DFT results

Within PET-OMat-S (machine-learned potential), HfScLu2N4 [Cmmm, #65] is found to have an energy of mixing from Sc3HfN4 and Lu3HfN4 in the Cmmm structure of 23.13 meV/atom.
Neutral V_{Al} in AlInLa [P-6m2, #187] (relative to the pure elements, supercell of 36 atoms) was studied in PET-OMAD-S (machine-learned potential) (remark: doubtful: the cell's symmetry or starting geometry may have kept it from a lower structure), where its formation energy equals 0.0 eV.
Sn_{Sc} (site 3 of 3) in InSc5N6 [P2/m, #10] (sublattice concentration 1/10) was studied in r2SCAN meta-GGA, where its substitution energy equals 5.6 eV.
Ir2TaScCa [I-4m2, #119] was studied in DFT (PBEsol), where its lowest optical phonon at the zone centre (negative if imaginary) equals 109.4 cm⁻¹.